Simulation summary

compound  symmetry  system  functional  remark  result  measured
Be4ReGa  #216  neutral H interstitial, 24-atom cell  DFT (PBE)  -  average DOS within approximately ±0.4 eV of the Fermi level 0.449 states/eV per atom  -
Bi2Sb2S3Te3  -  Ti substituting for Sb (6-fold site) in a sheet, 1 in 4  revPBE  doubtful  IP 4.88 eV  -
ordered CdS0.5Se0.5(11-20) surface  #166  4.0 Å film  DFT (PBE)  -  γ_surf 0.30 J m⁻²  -
Pb2Si3C5(100) surface  #5  7.5 Å film  DFT (PBE)  -  avg. NN distance r_NN 1.885 Å; separation of the film's two opposite outermost atomic planes 8.257 Å; shortest nearest-neighbor distance 1.538 Å  -
Zr2IrAuSn2(11-20) surface  #160  9.0 Å film  DFT-LDA  -  γ_surf 2.09 J m⁻²  -
Ti5Si3  P63/mcm  neutral Ti interstitial, 32-atom cell  r2SCAN meta-GGA  doubtful: the result may have an error that comes from the set-up or the analysis  maximum host-atom displacement Δr_max 1.796 Å  -
HfTaSe4  #12  2D sheet, 1 layer  PBE+D3(BJ)  -  energy of cleavage 0.53 J m⁻²  -
BiVO4  P4/nbm  (100) surface, 11.2 Å film  r2SCAN+rVV10  -  γ_surf 0.43 J m⁻²  -
FeNi2(110) surface  #139  3.6 Å film  AM05  -  average DOS within approximately ±0.2 eV of the Fermi level 1.230 states/eV per atom; largest local spin magnetic moment μ_spin 2.995 Bohr magnetons  -
Fe2Ni  -  (10-10)-oriented film, about 10 Å thick ({211} on the underlying cubic axes)  DFT (PBE)  -  work function φ 4.22 eV  -
cadmium germanium nitride  #156  substitutional C on the N site (next to 1 Ge), 12.5% C  DFT (PBE)  -  average DOS within approximately ±0.4 eV of the Fermi level 0.197 states/eV per atom  -
marcasite-type nickel diantimonide(010) surface  -  15.9 Å film  r2SCAN meta-GGA  -  work function φ 4.58 eV  -
FeCo3  Fm-3m  -  MACE-MPA-0 (machine-learned potential)  -  polycrystalline shear modulus in the Voigt-Reuss-Hill approximation 73.24 GPa; aggregate Young's modulus Y (VRH) 195.4 GPa; enthalpy of mixing ΔH_mix with respect to pure Im-3m iron and Im-3m cobalt -37.08 meV atom⁻¹; Poisson's ratio (Hill) 0.334  -
PdPtSe4  P21/c  -  MACE-MPA-0 (machine-learned potential)  -  cell volume per atom 20.1 A^3/atom  -
zinc blende Si0.5Ge0.5(110) surface  #216  5.9 Å film, hydrogen-capped  AM05  -  IP 4.58 eV  -
CuGaBr4  P2/m  sheet, 1 layer  r2SCAN meta-GGA  -  EA 4.71 eV  -
wurtzite mercury(II) selenide(11-20) surface  #186  8.7 Å film  DFT (PBEsol)  -  avg. NN distance r_NN 2.601 Å; separation of the film's two opposite outermost atomic planes 6.905 Å; shortest nearest-neighbor distance 2.586 Å  -
silver(I) nitrite  #44  2D sheet, 3 layers  DFT-LDA  -  energy of cleavage 0.47 J m⁻²  -
ordered AlP0.2As0.8(010) surface  #8  8.0 Å film  HSE06@PBE  -  IP 5.85 eV  -
ordered Mg0.2Zn0.8O  #44  -  r2SCAN+D3(BJ)-ATM  -  cell volume per atom 11.7 A^3/atom  -
AlTaO4  P2/c  (001) surface, 9.9 Å film  DFT (PBE)  -  γ_surf 1.40 J m⁻²  -
ordered ThSi0.5Ge0.5O4  #119  neutral O self-interstitial, 48-atom cell, from the pure elements  MACE-MPA-0+D3(BJ) (machine-learned potential)  -  ΔE_f 1.38 eV  -
Na4Fe3ZnAs4  Pmm2  Pb substituting for As (next to 3 Fe and 1 Zn), 25% Pb  DFT (PBEsol)  -  average DOS within approximately ±0.4 eV of the Fermi level 0.622 states/eV per atom; spin polarization near the Fermi level -31.30 %; net spin magnetic moment per cell 8.262 Bohr magnetons; largest local spin magnetic moment μ_spin 2.726 Bohr magnetons  -
Fe5NiC2  C2  -  DFT (PBEsol)  -  average DOS within approximately ±0.4 eV of the Fermi level 0.911 states/eV per atom; spin polarization near the Fermi level -37.28 %; largest local spin magnetic moment μ_spin 1.655 Bohr magnetons; energy relative to the composition-weighted average of Ni3C and Fe3C in their R-3c forms 23.77 meV atom⁻¹  -
ε-tantalum(III) nitride(10-10) surface  #189  6.0 Å film  PW91  doubtful: it includes the strain energy of another functional's geometry  γ_surf 3.34 J m⁻²  -
ordered Sn0.5Si0.5O2  #65  neutral missing Si atom, 24-atom cell, from the pure elements  r2SCAN meta-GGA  -  ΔE_f 14.21 eV  -
TiSi2O6  #21  substitutional N on the O site (next to 2 Si), 4.17% N  HSE06 hybrid DFT  doubtful  calculated widest gap in the density of states around E_F 2.594 eV  -
zirconium(IV) oxide(100) surface  #29  10.5 Å film  MACE-MPA-0+D3(BJ) (machine-learned potential)  doubtful: the cells may differ in a second way, such as a distortion that only some of them made, so their differences needn't come from the stated change  γ_surf 1.40 J m⁻²  ZrO2 (monoclinic, P21/c): mean surface energy = 2.9 J/m² (surface enthalpy, hydrated surface, averaged over facets, calorimetry on nanoparticles)
NbSnSe2Te2  #10  2D sheet, 2 layers  rev-vdW-DF2  -  energy of cleavage 0.34 J m⁻²  -
ZnI2O6  P3  sheet, 2 layers  PBE+D3(BJ)  doubtful  IP 5.11 eV  -
Cd3SeTe2(010) surface  #44  20.2 Å film  PBEsol+D3(BJ)  -  IP 5.33 eV  -
Sc5N4P  #166  substitutional C on the N site (site 1 of 2), 1 in 16  MACE-MPA-0 (machine-learned potential)  -  ΔE_sub 2.96 eV  -